With r2SCAN-D4//ωB97X-D3(BJ), we obtain for the TeOF2⁺ + F + 2e⁻ channel in electron ionization of gaseous TeOF3 (remark: not checked against measurements) a thermochemical threshold at 0 K of 13.04 eV.
Calculations on the second transition state in the aqueous cleavage of the Si-N bond of Si(NH2)2F-NHSiH3 (a cluster model of silicon nitride) by water (helped by ethylenediamine) (3 further explicit waters, etchant at 1 mol/L, associative path; at this point: H transfer) with B3LYP-D4/C-PCM yield a Si–N distance to the leaving group of 1.744 angstrom and an abs(ν_imag) of 252 cm⁻¹.
With HSE06 ΔSCF on r2SCAN+rVV10 geometries, we obtain for an O atom (bonded to S) of intact adsorbed MeSO3H on amorphous Al2O3 surface with OH at an areal density of 7.2 nm⁻² (0.90 nm⁻² coverage) (remark: its lab check passed, but had no case like this; one small patch, and a learned potential made the glass; the surface is metastable, as it has a lower form; at best metastable, as a reacted form is lower) a binding energy Eb of the oxygen 1s level with respect to the vacuum level of the surface without adsorbates (calibrated to one measured line) of 537.74 eV and a XPS chemical shift of O 1s from the substrate component of 1.75 eV.
With PBEsol on HSE06 geometries, we obtain for the (H_i + H_i) complex in wurtzite AlN (charge -1, spin 1/2, about C3v symmetry, nucleus: H with 3 Al at 2.00 to 2.01 Å, 3 N at 2.14 Å and 1 H at 2.22 Å, part of the defect and with the most spin) (remark: this charge is never the stable one) a ¹H isotropic hyperfine coupling constant of 907 MHz, a ¹H anisotropic hyperfine constant b (A∥ = a + 2b) of 1.44 MHz and a net spin within the atom's Voronoi cell of 0.443 electrons.
With RPBE-D3//r2SCAN+rVV10, we obtain for hexafluorobutadiene adsorbed on bare anatase TiO2(101) (coverage 0.86 per nm², reacted: 2 of its F on 1 Ti, rearranged, and in the adsorbate 1 C-C bond formed) (remark: not checked against measurements; other products may be lower) a reactive adsorption energy from the gas (negative if exothermic) of -0.69 eV.
Calculations on the clean GaN(10-10) surface with an adsorbed Mo_3 cluster (lowest-energy flat-lying configuration) with r2SCAN+rVV10 yield a min. d(Mo–Mo), intracluster of 2.28 angstrom, a nearest-neighbour distance to surface N of 2.03 angstrom, a cluster net charge from Bader analysis of 0.96 e, a net spin magnetisation of the cluster by Hirshfeld partitioning of 1.5 μ_B and a metal–support adhesion energy of the whole cluster, with the free cluster held in its adsorbed shape (positive if bound) of 7.08 eV.
With r2SCAN-D4//ωB97X-D3(BJ), we obtain for the gas-phase DEA reaction SiHFCl2 + e⁻ → SiFCl2 + H⁻ (remark: not checked against measurements) a thermochemical threshold at 0 K of 3.11 eV.
With r2SCAN-D4/SMD//B3LYP-D4, we obtain for the HF-mediated hydrolysis of the Si–Cl bond on halogen-etched silicon in aqueous media (cluster model: Si(SiH3)3–Cl) (extra explicit waters: 3, etchant: 1 M, mechanism: associative) (remark: this method missed its lab check; the change with temperature is unreliable; the vibrations don't confirm a saddle) a log₁₀(k_TST/s⁻¹) per bond (80 °C, [etchant] = 1 M) of 5.6.
With ωB97M-V//ωB97X-D3(BJ), we obtain for the gas-phase dissociation Si(SiMe3)Cl3⁻ → SiCl3⁻ + SiMe3 (remark: not checked against measurements) a reaction energy for dissociation at 0 K of 1.02 eV.
Calculations on wurtzite Al0.67Sc0.33N with Ga on 8.33% of the cation sites (stress-free, one quasi-random Al28Sc16Ga4N48 cell) with HSE06 on r2SCAN+rVV10 geometries (remark: this method missed its lab check) yield a calculated band-gap energy (counting any defect levels) of 4.58 eV.
With HSE06-D3(BJ)//r2SCAN+rVV10, we obtain for the reaction Si-H* + InMe3 → Si-InMe2* + CH4 (ligand exchange on a hydrogen-ended surface) on Si(100)-(2×1), with one H on each dimer atom (1.18 nm² cell) (remark: not checked against measurements) an adsorption energy prior to reaction, negative for binding of -0.60 eV, an E(separated products) − E(separated reactants) of -1.39 eV, an E_rxn with the gaseous product still adsorbed, relative to the separated reactants of -1.58 eV and an energy needed to release the adsorbed product into the gas phase of 0.19 eV.
Calculations on the (As_Si + H_i) complex in α-quartz SiO2 (N↑ − N↓ equivalent to 1 μB at q = +1 and 0 μB at q = 0, higher-lying local minimum at q = 0) with HISS + one-dimensional multiphonon theory with HSE06 coupling (remark: one charge is never the lowest (negative U); depends on where the coupling is taken; such values missed their lab check badly, and real capture can be far faster) yield a σp(T = 300 K) for direct multiphonon capture of a hole at a defect of charge 0 of 3.4e-17 cm².
With hybrid DFT (HSE06), we obtain for the (H_i + O_i) complex in HfO2 in Pca21 (minimum-energy configuration at every charge state) (remark: not checked against measurements) a lowest of the three principal elastic dipole components, charge -1, Fermi level pinned to the VBM (positive = lattice dilation) of 7.5 eV, an intermediate principal component of the defect elastic dipole in charge state -1, Fermi energy at the valence-band maximum, positive for a defect that expands the host of 13.2 eV and a maximum eigenvalue of the elastic dipole tensor Pij for q = -1 and EF = E_VBM (positive = expansive) of 19.5 eV.
With rev-vdW-DF2, we obtain for CHCHCCH* → CHCCH* + CH* on the Si-terminated (10-11) surface of hexagonal MoSi2 (remark: this method missed its lab check) a forward activation barrier from the adsorbed reactant of 1.56 eV.
Calculations on an In atom (with a share of the trapped electrons; neighbours O at 2.07, 2.17, 2.25 and 2.40 Å; nearest metal In at 2.92 Å; 3.01 Å from the defect) at interstitial H (charge -1; as a hydroxyl; nearest metals In at 2.5 Å, In at 2.7 Å, Zn at 2.7 Å, In at 2.7 Å and In at 2.9 Å) in reduced-density amorphous InGaZnO4 (ρ = 5.53 g cm⁻³) with DFT (r2SCAN) (remark: a learned potential made the glass; metals trap two of the electrons, and in HSE06 such forms are almost never as stable as charge +1; includes a lasting rearrangement of the glass) yield a sphere-projected s population difference for the same atom (defective minus defect-free) of 0.10.
Calculations on an O atom (bonded to 1 In and 2 Ga; 3.28 Å from the defect) at interstitial H (charge -1; as a hydroxyl; nearest metals Ga at 2.5 Å, In at 2.5 Å, Ga at 2.6 Å, Ga at 3.0 Å and Ga at 3.0 Å) in amorphous mixed oxide of indium, gallium and zinc in the atomic proportions 2:3:1 with LAK on r2SCAN geometries (remark: such values missed their lab check; a learned potential made the glass; it may ionize in a larger cell; metals trap two of the electrons, and in HSE06 such forms are almost never as stable as charge +1) yield an oxygen-17 quadrupolar coupling C_Q of 4.80 MHz.